Computed values

r2SCAN meta-GGA gives Ca7Mg2N6 [C2/m, No. 12] an electronic permittivity of 5.68, an ionic permittivity of 14.5, a refractive index of 2.38, a birefringence of 0.168, a reflectance below the gap of 0.167 and an electronic polarisability of 35.4 Å³ per formula unit. r2SCAN meta-GGA predicts that rhombohedral AgBiSe2 [R-3m] has an electronic permittivity of 18.7, an ionic permittivity of 64.9, a refractive index of 4.32, a birefringence of 0.494, a reflectance below the gap of 0.389 and an electronic polarisability of 20.3 Å³ per formula unit. HSE06 hybrid DFT gives BaHfGe2O7 [C2, No. 5] an electronic permittivity of 3.31, a refractive index of 1.82, a birefringence of 0.053, a reflectance below the gap of 0.085 and an electronic polarisability of 16.4 Å³ per formula unit. r2SCAN meta-GGA gives Cu2Al2TeSe3 [C2] an electronic permittivity of 7.42, an ionic permittivity of 1.90, a refractive index of 2.72, a birefringence of 0.007, a reflectance below the gap of 0.214 and an electronic polarisability of 29.9 Å³ per formula unit. HSE06 hybrid DFT gives C4H2N5O6Rb [Pc, No. 7] an electronic permittivity of 2.67, a refractive index of 1.63, a birefringence of 0.175, a reflectance below the gap of 0.058 and an electronic polarisability of 18.0 Å³ per formula unit. r²SCAN and r²SCAN+rVV10 predicts that Bi2GeSe4 [R3m, No. 160] has an electronic permittivity of 21.1, an ionic permittivity of 30.0, a refractive index of 4.59, a birefringence of 0.708, a reflectance below the gap of 0.413 and an electronic polarisability of 39.7 Å³ per formula unit. r²SCAN+U and HSE06 gives cubic perovskite rubidium nickel fluoride an electronic permittivity of 2.42, an ionic permittivity of 3.36, a refractive index of 1.55, a birefringence of 0.000, a reflectance below the gap of 0.047 and an electronic polarisability of 5.20 Å³ per formula unit. r²SCAN+U and PBEsol+U gives monoclinic lutetium nickelate an electronic permittivity of 19.1, an ionic permittivity of 9.73, a refractive index of 4.37, a birefringence of 0.425, a reflectance below the gap of 0.393 and an electronic polarisability of 10.5 Å³ per formula unit. r²SCAN+U+rVV10 and HSE06 gives VWSe2S2 [P-6m2, No. 187] an electronic permittivity of 13.1, an ionic permittivity of 0.02, a refractive index of 3.63, a birefringence of 1.682, a reflectance below the gap of 0.322 and an electronic polarisability of 22.2 Å³ per formula unit. HSE06 hybrid DFT gives LaSiF7 [P21/m, No. 11] an electronic permittivity of 2.11, a refractive index of 1.45, a birefringence of 0.015, a reflectance below the gap of 0.034 and an electronic polarisability of 7.80 Å³ per formula unit. r²SCAN and r²SCAN+rVV10 predicts that La2Se2S [Cmc21, No. 36] has an electronic permittivity of 7.23, an ionic permittivity of 10.9, a refractive index of 2.69, a birefringence of 0.099, a reflectance below the gap of 0.210 and an electronic polarisability of 22.5 Å³ per formula unit. r²SCAN and r²SCAN+rVV10 predicts that BaGeSiS4 [P21/m, No. 11] has an electronic permittivity of 5.02, an ionic permittivity of 5.05, a refractive index of 2.24, a birefringence of 0.207, a reflectance below the gap of 0.147 and an electronic polarisability of 24.3 Å³ per formula unit. HSE06 hybrid DFT predicts that AgPd2F5 [C2/m] has an electronic permittivity of 3.23, a refractive index of 1.80, a birefringence of 0.070, a reflectance below the gap of 0.081 and an electronic polarisability of 11.7 Å³ per formula unit. HSE06 hybrid DFT predicts that CaZnTi2O6 [C2/c, No. 15] has an electronic permittivity of 3.57, a refractive index of 1.89, a birefringence of 0.050, a reflectance below the gap of 0.095 and an electronic polarisability of 15.1 Å³ per formula unit. HSE06 hybrid DFT gives Cs2Al2Sb2O7 [P-3m1, No. 164] an electronic permittivity of 2.96, a refractive index of 1.72, a birefringence of 0.079, a reflectance below the gap of 0.070 and an electronic polarisability of 24.0 Å³ per formula unit. HSE06 hybrid DFT predicts that K2Ag2GeS4 [Fddd, No. 70] has an electronic permittivity of 4.52, a refractive index of 2.13, a birefringence of 0.139, a reflectance below the gap of 0.130 and an electronic polarisability of 29.0 Å³ per formula unit. r2SCAN meta-GGA predicts that La4Cu4O4Se3S [P4mm] has an electronic permittivity of 7.01, an ionic permittivity of 13.1, a refractive index of 2.65, a birefringence of 0.207, a reflectance below the gap of 0.204 and an electronic polarisability of 45.5 Å³ per formula unit. r²SCAN+U and HSE06 predicts that Li2MnP2O7 [P21/c] has an electronic permittivity of 2.59, an ionic permittivity of 4.39, a refractive index of 1.61, a birefringence of 0.015, a reflectance below the gap of 0.055 and an electronic polarisability of 11.0 Å³ per formula unit. r²SCAN and r²SCAN+rVV10 gives Tl2HgSiSe4 [I-42m, No. 121] an electronic permittivity of 8.63, an ionic permittivity of 16.2, a refractive index of 2.94, a birefringence of 0.192, a reflectance below the gap of 0.242 and an electronic polarisability of 36.7 Å³ per formula unit. HSE06 hybrid DFT gives Ca2Pd(PO4)2 [C2/m, No. 12] an electronic permittivity of 2.92, a refractive index of 1.71, a birefringence of 0.136, a reflectance below the gap of 0.069 and an electronic polarisability of 15.9 Å³ per formula unit. HSE06 hybrid DFT predicts that rock-salt CaO [Fm-3m] has an electronic permittivity of 3.34, a refractive index of 1.83, a birefringence of 0.000, a reflectance below the gap of 0.086 and an electronic polarisability of 2.88 Å³ per formula unit. Experimentally, it has an electronic permittivity of 3.33 (rocksalt) and a refractive index of 1.8396 (cubic, single crystal, at 589 nm, 298 K). r2SCAN meta-GGA gives Y2Si(PO4)2(P2O7) [P21212, No. 18] an electronic permittivity of 2.51, an ionic permittivity of 3.56, a refractive index of 1.58, a birefringence of 0.026, a reflectance below the gap of 0.051 and an electronic polarisability of 25.0 Å³ per formula unit. r2SCAN meta-GGA predicts that PtSbAs [P213, No. 198] has an electronic permittivity of 28.0, an ionic permittivity of 5.18, a refractive index of 5.29, a birefringence of 0.000, a reflectance below the gap of 0.465 and an electronic polarisability of 13.2 Å³ per formula unit. r2SCAN meta-GGA predicts that Sr2CaMoO6 [Pmmn, No. 59] (remark: has imaginary modes) has an electronic permittivity of 4.19, a refractive index of 2.05, a birefringence of 0.063, a reflectance below the gap of 0.118, an electronic polarisability of 17.5 Å³ per formula unit and a highest polar longitudinal frequency of 846 cm-1. r2SCAN meta-GGA predicts that calcium zinc oxysulfide (CaZnOS) [P63mc, No. 186] has an electronic permittivity of 4.44, an ionic permittivity of 5.85, a refractive index of 2.11, a birefringence of 0.146, a reflectance below the gap of 0.127 and an electronic polarisability of 8.80 Å³ per formula unit. HSE06 hybrid DFT gives tungsten trioxide (WO3) [P21/c, No. 14] an electronic permittivity of 4.80, a refractive index of 2.19, a birefringence of 0.226, a reflectance below the gap of 0.139 and an electronic polarisability of 7.31 Å³ per formula unit. Experiment gives WO3 (phase not stated) an electronic permittivity of 5 (298 K, evaporated film) and a refractive index of 2 (at 2000 nm, thin-film databook value). r²SCAN and r²SCAN+rVV10 predicts that Ba4SnP4 [P42/nmc, No. 137] has an electronic permittivity of 7.83, an ionic permittivity of 11.7, a refractive index of 2.80, a birefringence of 0.005, a reflectance below the gap of 0.224 and an electronic polarisability of 49.0 Å³ per formula unit. HSE06 hybrid DFT predicts that ZnPdPt2O6 [Cmmm, No. 65] has an electronic permittivity of 7.14, a refractive index of 2.67, a birefringence of 0.180, a reflectance below the gap of 0.207 and an electronic polarisability of 17.9 Å³ per formula unit. r2SCAN meta-GGA gives tugtupite (Na4BeAlSi4O12Cl) an electronic permittivity of 2.25, an ionic permittivity of 2.52, a refractive index of 1.50, a birefringence of 0.004, a reflectance below the gap of 0.040 and an electronic polarisability of 23.1 Å³ per formula unit. In the lab, it shows a refractive index of 1.5 (tugtupite, at 589 nm, mean index) and a size of the birefringence of 0.006 (tugtupite, single crystal, at 589 nm). r²SCAN+U and HSE06 gives BaCo3V2O8(OH)2 [R-3m] (remark: has imaginary modes) an electronic permittivity of 3.82, a refractive index of 1.96, a birefringence of 0.001, a reflectance below the gap of 0.105, an electronic polarisability of 24.6 Å³ per formula unit and a highest polar longitudinal frequency of 3209 cm-1. HSE06 hybrid DFT predicts that MgMoF6 [R-3] has an electronic permittivity of 2.21, a refractive index of 1.49, a birefringence of 0.011, a reflectance below the gap of 0.038 and an electronic polarisability of 7.27 Å³ per formula unit. HSE06 hybrid DFT gives Ag2Al2Te3Se [C2, No. 5] an electronic permittivity of 6.89, a refractive index of 2.62, a birefringence of 0.038, a reflectance below the gap of 0.201 and an electronic polarisability of 36.3 Å³ per formula unit.